Simulation summary

- C15 Co2Ti [Fd-3m], Ca_Ti, 1 in 8: BEEF-vdW energy of substitution 1.78 eV
- Sr2SnO4 (strontium orthostannate) [P42/ncm], Hf_Sn, 1 in 4: HSE06 (remark: doubtful: it includes the strain energy of another functional's geometry) energy of substitution -5.77 eV
- MoP [P3m1], Hf substituting for Mo, 1 in 18: r²SCAN+SOC (remark: doubtful: it includes the strain energy of another functional's geometry) energy of substitution -0.72 eV
- Ga5Mg2 [I4/mmm], Cu_Mg, 1 in 12: HSE06 (remark: doubtful: it includes the strain energy of another functional's geometry) energy of substitution 0.75 eV
- AuNaPbTe2 [P-1], Sr_Pb, 1 in 6: PBEsol energy of substitution -2.69 eV
- MoN (molybdenum mononitride) [P3m1], Zr_Mo, 1 in 18: GAM (remark: doubtful: it includes the strain energy of another functional's geometry) energy of substitution -2.53 eV
- defect chalcopyrite zinc gallium selenide, In_Zn, 1 in 5: HSE06 (remark: doubtful: it includes the strain energy of another functional's geometry) energy of substitution 1.78 eV
- AgScSe2 [R3m], Te_Se (6-fold site), 1 in 14: r²SCAN+D3(BJ)-ATM+SOC (remark: doubtful: it includes the strain energy of another functional's geometry) energy of substitution 0.71 eV
- Ga2Te5 (digallium pentatelluride) [I4/m], Re_Ga, 1 in 8: r²SCAN+D3(BJ)-ATM (remark: doubtful: it includes the strain energy of another functional's geometry) energy of substitution 3.51 eV
- KHgTlTe [F-43m], Bi substituting for Te, 1 in 8: r²SCAN energy of substitution 1.93 eV
- CdCl6Cs2Sn [Fm-3m], Br_Cl, 1 in 18: HSE06 (remark: doubtful: it includes the strain energy of another functional's geometry) energy of substitution 0.32 eV
- Co4FeGa3 [P4/mmm], Os_Fe, 1 in 4: r²SCAN (remark: doubtful) energy of substitution 1.14 eV
- BMg2 [P-3m1], Al_B, 1 in 18: HSE06 energy of substitution 2.56 eV
- AgCa2NRh [P4/mmm], Zr_Ca, 1 in 12: r²SCAN energy of substitution 0.02 eV
- Cu2Pd3W [P4/mmm], Ti_W, 1 in 4: r²SCAN (remark: doubtful) energy of substitution -1.30 eV
- Pb6S5Se [P-3m1], I substituting for S (site 2 of 3), 1 in 15: HSE06 (remark: doubtful: it includes the strain energy of another functional's geometry) energy of substitution 0.83 eV
- Ga8S3Se5 [P3m1], Sn_Ga (site 2 of 8), 1 in 24: rVV10 energy of substitution 1.34 eV
- 2H-tungsten ditelluride, Na_W, 1 in 8: LDA (remark: doubtful: it includes the strain energy of another functional's geometry) energy of substitution 1.82 eV
- CoO2Pt delafossite, F_O, 1 in 14: r²SCAN+rVV10 energy of substitution 1.21 eV
- Ti5C3P2 [R-3m], O substituting for C (site 1 of 2), 1 in 12: HSE06 energy of substitution -3.13 eV
- Ni3ZnO7 [R-3], S substituting for O (next to 3 Ni), 1 in 28: r²SCAN energy of substitution 1.41 eV
- Pb6SnTe7 [R-3], Cl_Te (next to 5 Pb and 1 Sn), 1 in 14: rVV10 (remark: doubtful: it includes the strain energy of another functional's geometry) energy of substitution -0.92 eV
- Sn3Ge3Si10 [Cm], In substituting for Ge (site 1 of 3), 1 in 6: PET-OMAD-S (machine-learned potential) energy of substitution 0.78 eV
- NNb3 [Pnma], Ti_Nb (14-fold site), 1 in 24: r²SCAN energy of substitution -0.32 eV